Calculated properties

Formula & Symmetry & Method & Result \\
\hline
Na2BaTa2O7 & I4/mmm & HSE06 & theoretical band-gap energy 3.6 eV \\
LuIn(BO$_3$)$_2$ & R-3, #148 & r2SCAN & atomic volume 11 A^3/atom \\
SrCd3Cl8 & R-3m & r2SCAN+rVV10 shifted to the HSE06 gap & RI (long-wavelength limit) 1.79; ε$_{inf}$ 3.22; RI at 589 nm 1.82; optical birefringence (λ → ∞) 0.040; Δn at 589 nm 0.042; Abbe value 38 \\
La$_2$AgGaTe$_5$ & Cmc2$_1$, #36 & r2SCAN+rVV10 & mean Bader charge on silver atoms 0.23 e; mean Bader charge on lanthanum atoms 1.72 e; mean Bader charge on gallium atoms 0.67 e; mean Bader charge on tellurium atoms -0.87 e \\
Ba$_2$Mg(BO$_3$)$_2$ & R-3m, #166 & r2SCAN shifted to the HSE06 gap & threshold energy for direct absorption of 1 per micrometer 7.20 eV; theoretical absorption onset energy minus bandgap 0.60 eV; threshold energy for direct absorption of 10 per micrometer 7.43 eV; direct absorption coefficient at 589 nm 0.00 per μm; ideal solar conversion efficiency of a 0.5 micron thick PV cell without phonon-assisted absorption 0.0 % \\
Zr$_2$TiAg & P4/mmm, #123 & r2SCAN & Drude plasma energy ħΩ_p 3.18 eV; √⟨v_F²⟩ 3.11 ×10⁵ m/s; electrical resistivity times electron MFP 17.0 ×10⁻¹⁶ Ω m²; minimum plasma energy ħω_p 2.40 eV; maximum plasma frequency 3.51 eV; ρ × λ (best axis) 14.1 ×10⁻¹⁶ Ω m² \\
Zr6IrBi2 & P-62m & r2SCAN & per-atom electron population of the occupied Bi(6p) states 3.6; occupied Bi 6p band centre relative to E$_F$ -3.53 eV \\
Ca2NiPt3Al4 & P-4m2 & r2SCAN & magnitude of C$_Q$(Ni) 5.83 MHz; highest Ni NQR frequency 2.91 MHz \\
Rb$_6$Pd$_2$O$_5$ & Cm, #8 & r2SCAN & d$_{NN}$(Pd–O) 1.96 Å; d$_{NN}$(Rb–O) 2.70 Å \\
Cs$_2$Be$_2$AsP & Cm, #8 & r2SCAN+rVV10 shifted to the HSE06 gap & refractive index (589 nm, 30° from c) 2.28; 589 nm refractive index along an indicatrix axis inclined at 47° to a 2.73; index of refraction for b-polarized light (589 nm) 2.90 \\
L12 MnPt$_3$ & Pm-3m, #221 & r2SCAN & Drude plasma energy ħΩ_p 6.06 eV; √⟨v_F²⟩ 5.38 ×10⁵ m/s; electrical resistivity times electron MFP 7.94 ×10⁻¹⁶ Ω m²; transport spin polarization 23 % \\
Sr$_2$Ag$_3$In$_4$Ga & P-4m2, #115 & r2SCAN & lightness in the CIE L*a*b* color space 83; a* coordinate in CIELAB color space 1; b* 10; C*$_{ab}$ 10 \\
La3Pt7Ag2 & R-3m & r2SCAN & E$_{form}$ -0.9 eV per atom \\
Cr$_2$Fe$_3$Rh$_4$ & C2/m, #12 & r2SCAN & Drude plasma energy ħΩ_p 4.42 eV; √⟨v_F²⟩ 3.53 ×10⁵ m/s; electrical resistivity times electron MFP 10.2 ×10⁻¹⁶ Ω m²; minimum plasma energy ħω_p 3.47 eV; maximum plasma frequency 5.39 eV; ρ × λ (best axis) 6.93 ×10⁻¹⁶ Ω m² \\
Si$_2$Te$_3$ & P-31m, #162 & r2SCAN+rVV10 & bulk/shear modulus ratio 2.19; longitudinal wave speed c$_L$ 3.15 km s⁻¹; transverse acoustic velocity 1.68 km s⁻¹; average speed of sound 1.87 km s⁻¹; Debye temperature 183 K; minimum lattice thermal conductivity κ$_{min}$ 0.39 W m-1 K-1 \\
MoNi$_2$Pd & P4/mmm, #123 & r2SCAN & d$_{NN}$(Mo–Ni) 2.59 Å; d$_{NN}$(Ni–Pd) 2.64 Å \\